| formula | system | theory | remark | bond dissociation energy at 0 K [eV] |
|---|---|---|---|---|
| gas-phase dissociation MeNO2 → NO2 + CH3 | parent molecule: nitromethane | ωB97M-V//ωB97X-D3(BJ) | not checked against measurements | 2.58 |
| gas-phase dissociation GaMe(OSiH3) → GaMe + SiH3O | - | PBE0-D3(BJ)//ωB97X-D3(BJ) | not checked against measurements | 3.09 |